Simulation summary

monoclinic AuMgCsSeS (C2/m) | MACE-MPA-0 (machine-learned potential) | V/N 30.7 Å³/atom